Calculated properties

## Ni5IrGe3 in Amm2
PBEsol results
calculated E_g: 0.00 eV

## CdFe2O4 (cadmium iron oxide) in Imma
r²SCAN+rVV10 results
calculated E_g: 0.83 eV
experiment: CdFe2O4 (Fd-3m): band gap 2.3 eV (n-type electrode)